Computed values

InBi₂Se₄Cl [C2/m, no. 12] by r2SCAN+rVV10 → cell volume per atom 26.1 Å^3/atom
PtBeZn [P4/nmm] by DFT (r2SCAN) → ΔHf -0.50 eV atom⁻¹
Br5Cl [C2] by hybrid DFT (HSE06) → computed minimum direct band gap 2.25 eV
BaN₂ [C2/c, no. 15] by r2SCAN+D3 → wavenumber of the lowest optical phonon at the Γ point 91 cm⁻¹, frequency of the highest optical mode at q = 0 neglecting LO–TO splitting 1613 cm⁻¹
PtRe₃ [P6₃/mmc, no. 194] by DFT (PBEsol) → room-temperature resistivity 10.4 μΩ·cm
TiBa₂Si₂O₈ [P4bm, no. 100] by DFT (PBEsol) → bulk elastic modulus 87 GPa; vs lab value: bulk modulus = 77.6 GPa (fresnoite, 298 K, adiabatic)
ordered K₀.₂Na₀.₈Cl [R-3m, no. 166] by hybrid DFT (HSE06) → computed minimum direct band gap 6.49 eV
ScBe [Pm-3m] by DFT (PBEsol) → logarithmically averaged phonon energy ħω_log 28.6 meV, clean-limit London penetration depth 53 nm, superconducting coherence length in the clean limit 153 nm, relative spread of the superconducting gap Δk across the Fermi surface 87 %, twice the first moment of the Eliashberg function α²F(ω) 618 meV²
Ca₃N₂ [Pbcn, no. 60] by G0W0@r2SCAN → lowest direct QP gap from one-shot GW starting from r2SCAN 2.42 eV, Eg,dir − Eg (G0W0 on r2SCAN) 0.02 eV; vs lab value: Ca3N2 (α, anti-bixbyite, Ia-3): band gap = 1.55 eV
BNH₂ [Cmc2₁, no. 36] by r2SCAN+D4 → ρ_calc 1.83 g/cm³, energy relative to competing phases 50 meV atom⁻¹; vs lab value: BNH2 (tetragonal, P41212): density = 1.115 g/cm³ (115 K, calculated from lattice parameters)
SbNF₈ [Cm, no. 8] by the Bethe-Salpeter equation (on r2SCAN's bands) → lowest singlet exciton binding energy from the Bethe–Salpeter equation 1.654 eV
Zn2(Se2O4)(SeO3) [P1] by hybrid DFT (HSE06) → computed bandgap energy 3.37 eV
Al₂IrHf₆ [P-62m, no. 189] by PBEsol, quasi-harmonic to first order → average linear thermal expansion coefficient at 300 K (PBEsol) 8.3 ppm/K, PBEsol mean coefficient of linear thermal expansion (CLTE) between 300 and 1000 K 8.7 ppm/K, GGA-PBEsol mean Grüneisen coefficient at 300 K 1.52, (∂P/∂T)_V at 300 K from PBEsol 3.14 MPa/K
Ru₂Y₅ [C2/c, no. 15] by DFT (r2SCAN) → ρ_calc 5.88 g/cm³, energy relative to competing phases -6 meV atom⁻¹, cohesive energy 5.06 eV atom⁻¹, Fermi-level density of states 0.77 per eV per atom
MgNi3In2 [P6/mmm] by phonons alone in r2SCAN, at 300 K → r2SCAN electron mean free path at 300 K 11.3 nm
Y₂GeI₂ [P-3m1, no. 164] by r2SCAN+rVV10, averaged at 300 K → direction-averaged hole mass 0.97 m_e
HgPb₂Br₆ [C2/m, no. 12] by DFT (r2SCAN) → electron effective mass for density of states calculations 4.62 m_e, effective electron mass mn* in the direction of lowest mass 1.18 m_e, m*e along the heaviest axis 6.53 m_e, splitting between the lowest and next conduction bands at the conduction band minimum 1.47 eV, hole density-of-states effective mass 2.85 m_e, effective hole mass mh* along the direction of smallest mass 1.30 m_e
TiScN₂ [P4/nmm, no. 129] by DFT (r2SCAN) → ΔHf -2.04 eV atom⁻¹
Bi₂FeHf₆ [P-62m, no. 189] by DFT (r2SCAN) → ΔHf -0.20 eV atom⁻¹
PtBaLi [P-6m2, no. 187] by DFT (r2SCAN) → net magnetic moment μ 0.00 μ_B/atom
Sn₅O₁₀P₂ [C2, no. 5] by DFT (r2SCAN) → ρ_calc 4.50 g/cm³, energy relative to competing phases 70 meV atom⁻¹, cohesive energy 4.81 eV atom⁻¹
ZrMgBr₄Cl₂ [C2, no. 5] by r2SCAN+rVV10 → net magnetic moment μ 0.00 μ_B/atom
Li₂B₂S₅ [Cmcm, no. 63] by r2SCAN+rVV10 with independent particles and HSE06's gap, at long wavelengths → static birefringence Δn (IPA) 0.420, long-wavelength refractive index (IPA) 2.09
MgCdO2 [Fd-3m] by DFT (r2SCAN) → ΔHf -2.05 eV atom⁻¹